At the PBEsol level, chalcopyrite BeSiAs2 shows an average volume per atom of 18.8 Å³/atom.

At the BEEF-vdW level, VLiTe2 in P63/mmc, #194 (+1% biaxial strain parallel to (0001)) shows an average volume per atom of 22.2 Å³/atom.